* SiH2I2 adsorbed on clean Si(100)-(2×2), primitive cell, buckled dimers, coverage 0.85 per nm², reacted: split into SiH2I (on Si) and I (on Si), 1 I-Si bond opened: ωB97M-V//r2SCAN+rVV10 (remark: the same calculation in r2SCAN+rVV10 missed its lab check; other products may be lower) reactive adsorption energy relative to the gas-phase molecule (negative = exothermic) -3.18 eV
* [Co(NH3)2(H2O)4]²⁺ complex in water, octahedral quartet, three unpaired electrons: B3LYP-D4/C-PCM with no outer waters d(O–H) of the most positively charged hydrogen 0.971 angstrom, vibrational ZPE 456.5 kJ/mol, number of atoms directly bonded to the cobalt atom 6
* amorphous Si36N22C28H54 (SiCN:H, [H] = 39 at.%), one HF molecule, at the bottleneck in one periodic cell, closest contact 1.96 Å between H of the gas and H of the glass, opening centred 2.38 Å from the nearest atom of the undisturbed structure: transition-state theory on r2SCAN+rVV10 (remark: not checked against measurements; the glass is a bond-switching model; may hold only below about 10^-1 Pa; for the intact gas, which may also react with the glass; the barrier is only a lower bound for its path; the top is approximate, as no saddle converged; uncertain by an order of magnitude or more; a real film may be far more permeable) base-10 logarithm of the gas permeability of that cell in mol/(m·s·Pa) at 25 °C in the dilute limit -9.5
* an isolated pair of neutral Ta and Os atoms, lowest electronic state found: scalar-relativistic r2SCAN energy difference ΔE between the second-lowest and lowest electronic configurations found at a separation of 2 Å 0.82 eV
* gaseous Ga(CH2Ph)Cl2, name: (benzyl)dichlorogallium: r2SCAN-D4//ωB97X-D3(BJ) (remark: this method's mean absolute error is over its lab check's limit) ionization energy without geometry relaxation 8.58 eV
* a free-standing (010) film of 6 cation layers cut from polar orthorhombic (Pca21) Hf0.5Zr0.5O2, polar axis c, Hf and Zr in alternate planes, with 2 HF taken up on each face per 27 Å² cell: PBEsol on r2SCAN+rVV10 geometries (remark: not checked against measurements; sensitive to the arrangement of H) unsigned vacuum potential jump ΔV_vac between opposite faces 0.00 eV
* dried amorphous SiO2 substrate with exposed, strained silicon sites and 1.4 × 10¹⁴ free OH groups per cm², O atom (bonded to C, and to Si of the surface) of intact adsorbed EtCOOH, surface concentration Γ = 0.69 nm⁻²: PBEsol ΔSCF on r2SCAN+rVV10 geometries (remark: its lab check passed, but had no case like this; one small patch, and a learned potential made the glass; the surface is metastable, as it has a lower form; at best metastable, as a reacted form is lower) O 1s BE (vs. E_vac of the adsorbate-free surface, one-point calibration to experiment) 539.71 eV, binding energy offset of the oxygen 1s photoemission peak from the substrate's own peak 1.53 eV
* a-InGaZnO (In:Ga:Zn = 1:4:1), O atom (neighbours Ga at 1.79 Å (which has 4 O), Zn at 2.02 Å (4 O), In at 2.14 Å (5 O); H at 2.22 Å; 2.22 Å from the defect) at interstitial H (charge -1; as H on metal; nearest metals Ga at 1.5 Å, Zn at 1.7 Å, Ga at 2.9 Å, Ga at 3.3 Å and Ga at 3.4 Å): r2SCAN (remark: such values missed their lab check; a learned potential made the glass; usually not the lowest form at this charge) ¹⁷O quadrupolar coupling constant C_Q 5.54 MHz, asymmetry parameter η of the electric field gradient tensor 0.36
* H2 on the (0001) face of β-Si3N4 with surface densities of 6.0 nm⁻² F and 6.0 nm⁻² NH, undissociated, 0.67 molecules/nm²: HSE06-D3//r2SCAN+rVV10 (remark: not checked against measurements) adsorption energy E_ads (negative = exothermic) -0.09 eV
* clean α-Al2O3(0001) surface, surface Al atom (bonded to 3 O, and to C and Al of the adsorbate; 0.4 Å above the adsorbate-free surface's top heavy atom) beside intact adsorbed AlEt3, surface concentration Γ = 0.73 nm⁻²: HSE06 ΔSCF on r2SCAN+rVV10 geometries (remark: its lab check passed, but had no case like this; its calibration, in a metal, may not carry over; at best metastable, as a reacted form is lower) Al 2p3/2 BE (vs. E_vac of the adsorbate-free surface, one-point calibration to experiment) 78.01 eV
* W + Ir system (two neutral atoms in free space), most stable electronic state found, E = 0 for the dissociated atoms: scalar-relativistic PBE0 (remark: not checked against measurements) energy relative to the separated atoms at R = 1 Å 285.0 eV
* near-interface Si dangling bond with two C and one N back-bonds at nitrided SiO2 on 4H-SiC(11-20), 0.6 Å into the 4H-SiC from interface 1, total charge -1, reaction: Si-H + H in a bond of the channel → bare Si + H2: r2SCAN (remark: one path at one site in one model; the same calculation in HSE06 missed its lab check) energy of the initial state relative to the neutral dangling bond alone, H2 in the gas and an electron at the conduction edge of 4H-SiC 1.28 eV, energy of the final state relative to the neutral dangling bond alone, H2 in the gas and an electron at the conduction edge of 4H-SiC -0.04 eV
* tetragonal LaAl4 (I4/mmm, tetragonal), r2SCAN-optimized geometry: r2SCAN + SOC average carrier speed at the Fermi level 6.89 ×10⁵ m/s
* amorphous In-Ga-Zn oxide (In:Ga:Zn = 5:1:6), In atom (neighbours O at 2.06, 2.09, 2.15, 2.17 and 2.19 Å; nearest metal Zn at 2.98 Å; 2.52 Å from the defect) at interstitial H (charge +1; as a hydroxyl; nearest metals In at 2.5 Å, In at 2.7 Å, In at 2.7 Å, Zn at 2.8 Å and Zn at 3.0 Å): r2SCAN ΔSCF (remark: not checked against measurements; a learned potential made the glass; without the cell's charged background, about 0.2 eV higher per unit of positive charge) In 3d core-level binding energy shift relative to the In average in the defect-free film 0.17 eV
* a-InGaZnO (In:Ga:Zn = 1:1:2), In atom (neighbours O at 2.11, 2.11, 2.11 and 2.17 Å; nearest metal Zn at 3.07 Å; 2.05 Å from the defect) with the most spin in its sphere at an O vacancy (charge +1; the missing O was bonded to 1 In, 1 Ga and 2 Zn; nearest metals Zn at 1.8 Å, In at 2.0 Å, Zn at 2.3 Å, Ga at 2.5 Å and Zn at 3.2 Å): LAK on r2SCAN geometries (remark: not checked against measurements; a learned potential made the glass; it may ionize in a larger cell; the isotropic part lacks core polarization; this form is never the stable one in HSE06) isotropic ¹¹⁵In HFCC 2341 MHz, weakest principal hyperfine coupling to the indium-115 nucleus 2282 MHz, ¹¹⁵In hyperfine interaction along the principal axis of second-strongest coupling 2285 MHz, largest-magnitude principal value of the ¹¹⁵In hyperfine tensor 2457 MHz
* bixbyite Y2O3, P-on-O substitution, μi = μi(pure element) for every species: HSE06 (remark: an unsure finite-size correction; not checked against measurements) formation energy in the +5 charge state with the Fermi level at the valence band maximum -6.28 eV